{"compound": "Pr2Ti2O5S2", "space_group": "I4/mmm", "system": "(107) surface, ending in S over PrO, Ti, S, O, O, O, PrO and Ti, from the bulk band edges", "method": "HSE06 hybrid DFT", "remark": "4f levels left out", "electron affinity [eV]": 5.0}